Crystal  Case  Method  Largest C–Si–Cl bond angle [deg]  Smallest carbon–silicon–hydrogen angle [deg]  Largest C–Si–H bond angle [deg]  Bond angle ∠(Cl–Si–H) [deg]
gaseous SiHMe2Cl⁺  doublet, cation of: chlorodimethylsilane  ωB97X-D3(BJ)  117  96  121  114